Calculated properties

When Al₄CoCuV in P4/mmm is calculated with r²SCAN, the crystallographic density D_x is 4.75 g cm⁻³, the E_hull (compound itself excluded from the hull) is -2 meV per atom, the E_coh is 4.32 eV atom⁻¹ and the N(E_F) is 0.29 per eV per atom.
When La₃OSi in Pm3̄m is calculated with r²SCAN, the crystallographic density D_x is 6.29 g cm⁻³, the E_hull (compound itself excluded from the hull) is 102 meV per atom, the E_coh is 5.35 eV atom⁻¹ and the N(E_F) is 0.79 per eV per atom.
We ran r²SCAN on PdPt₂Si in Imma and found that its crystallographic density D_x is 14.76 g cm⁻³, its E_coh is 5.58 eV atom⁻¹ and its N(E_F) is 0.17 per eV per atom.
We ran PBE on Cu₃La₃Sb₄ in I4̄3d and found that its crystallographic density D_x is 7.47 g cm⁻³ and its E_coh is 4.24 eV atom⁻¹.
When O3-NaO₂Ti is calculated with r²SCAN+U, the crystallographic density D_x is 3.87 g cm⁻³ and the E_hull (compound itself excluded from the hull) is -24 meV per atom.
When Dy₂O₂S in P3̄m1 is calculated with r²SCAN+rVV10, the crystallographic density D_x is 7.99 g cm⁻³ and the E_hull (compound itself excluded from the hull) is -122 meV per atom. Experimentally, it has a density of 7.88 g/cm³ (X-ray).
When GeAsTe in R-3m is calculated with r²SCAN+D4, the crystallographic density D_x is 5.89 g cm⁻³ and the N(E_F) is 0.057 per eV per atom.
We ran r²SCAN on Al₃Ge₃Hf₂ in P4̄m2 and found that its crystallographic density D_x is 8.02 g cm⁻³, its E_hull (compound itself excluded from the hull) is 77 meV per atom and its N(E_F) is 0.40 per eV per atom.